monoclinic HfO2 in P21/c, Lu on Hf's site next to a vacancy of O, on the O site with 3 Hf neighbours at a mean 2.08 Å, net spin 0 μB at charge +1 and 1 μB at charge 0, in a metastable form at charge 0
functional: DD-r2SCAN
mass-weighted lattice relaxation ΔQ between the +1 and 0 charge states: 3.67 amu^½ Å
largest atomic displacement between the +1 and 0 charge states: 0.27 Å

4H-SiC in P6_3mc, hexagonal, titanium substituting for silicon paired with a missing silicon atom, one Si(h) and one Si(k) site, total magnetic moment 2 μB in charge state 0 and 3 μB in charge state -1, metastable configuration for charge 0
functional: DFT-r2SCAN
remark: the same atoms are lower as another defect; may be a broken-symmetry spin state; the spin is unsure; the pair isn't bound at some charges
mass-weighted lattice relaxation ΔQ between the 0 and -1 charge states: 0.55 amu^½ Å
largest atomic displacement between the 0 and -1 charge states: 0.04 Å

corundum (Al2O3), bismuth substituting for aluminum, μ_tot(q = -1) = 1 μB, μ_tot(q = -2) = 0 μB
functional: HISS
mass-weighted lattice relaxation ΔQ between the -1 and -2 charge states: 2.84 amu^½ Å
largest atomic displacement between the -1 and -2 charge states: 0.27 Å